Computed values

Zr6CN3 (space group R3), uniaxial strain ε = +0.75% along [0001] by PBE -> average DOS within approximately ±0.2 eV of the Fermi level 0.625 states/eV per atom, elastic strain energy 0.702 meV atom⁻¹, uniaxial stress σ (positive in tension) 2.176 GPa
rock-salt yttrium bismuthide by optB86b-vdW -> average DOS within approximately ±0.2 eV of the Fermi level 0.150 states/eV per atom, average vF 7.225 10⁵ m/s, shear modulus (VRH average) 32.40 GPa, Young's modulus (Voigt–Reuss–Hill average) 81.89 GPa, C11 143.3 GPa, C12 14.99 GPa
Nb (space group Im-3m) by optB88-vdW -> average DOS within approximately ±0.2 eV of the Fermi level 1.548 states/eV per atom, average vF 5.514 10⁵ m/s
Ag3CuNi2Sn2 intermetallic (space group Pm), under uniaxial strain of +2% in the [001] direction, other dimensions fixed by PBEsol (remark: doubtful: the average over energy may be far from the value at the Fermi level itself, and can even change the other way) -> average DOS within approximately ±0.2 eV of the Fermi level 0.449 states/eV per atom
TiMo7 intermetallic (space group P2/m) by LDA (VWN) -> average DOS within approximately ±0.2 eV of the Fermi level 0.553 states/eV per atom
NiZn intermetallic (space group Pm-3m), lattice parameters set to AgZn values by PBEsol -> average DOS within approximately ±0.2 eV of the Fermi level 0.718 states/eV per atom, average vF 3.913 10⁵ m/s, largest atomic spin magnetic moment 0.003 Bohr magnetons
Co3Si2 (space group P-6m2), on the lattice of Ru3Si2 by AM05 -> average DOS within approximately ±0.2 eV of the Fermi level 1.392 states/eV per atom, spin polarisation near the Fermi level -55.21 %, largest atomic spin magnetic moment 1.074 Bohr magnetons
Fe3Ni2 intermetallic (space group C2/m), biaxially strained by -1.2% in the (100) plane by PBEsol -> average DOS within approximately ±0.2 eV of the Fermi level 1.136 states/eV per atom, largest atomic spin magnetic moment 2.484 Bohr magnetons, elastic strain energy 2.348 meV atom⁻¹, average in-plane normal stress (+ tensile, − compressive) -2.461 GPa [expt.: unstrained Fe0.6Ni0.4 (alloy, Fm-3m): ordered moment = 2.44 μB (polycrystal, for Fe, 298 K, disordered, neutron scattering)]
ordered Sn0.5Ge0.5 (space group P63/mmc) by RPBE (remark: doubtful: it relaxed to a cell whose proportions differ from the given one's by over 8%) -> average DOS within approximately ±0.2 eV of the Fermi level 0.502 states/eV per atom, average vF 9.941 10⁵ m/s
TaWS3Se (space group P3m1) by rVV10 -> average DOS within approximately ±0.2 eV of the Fermi level 0.434 states/eV per atom
W2IrAg intermetallic (space group Pmm2), P = 6 GPa by PBE -> average DOS within approximately ±0.2 eV of the Fermi level 0.656 states/eV per atom, average vF 3.915 10⁵ m/s
MgInTe2I (space group P2/m), on the lattice of MgInSe2I by PBE+D3(BJ) -> average DOS within approximately ±0.2 eV of the Fermi level 0.187 states/eV per atom
hafnium tin sulfide (HfSnS4) (space group Cmmm), biaxially strained by -1.6% in the (001) plane by r2SCAN -> average DOS within approximately ±0.2 eV of the Fermi level 0.044 states/eV per atom, elastic strain energy 5.001 meV atom⁻¹, average in-plane normal stress (+ tensile, − compressive) -2.150 GPa
PdNiB2 (space group Pmn21), on the lattice of FeNiB2 by revTPSS -> average DOS within approximately ±0.2 eV of the Fermi level 0.329 states/eV per atom
VMoSSe3 (space group P3m1) by PBEsol -> average DOS within approximately ±0.2 eV of the Fermi level 0.385 states/eV per atom, spin polarisation near the Fermi level -32.73 %, largest atomic spin magnetic moment 0.585 Bohr magnetons
strontium niobium oxide (SrNbO3) (space group Pm-3m), P = 10 GPa by r2SCAN -> average DOS within approximately ±0.2 eV of the Fermi level 0.219 states/eV per atom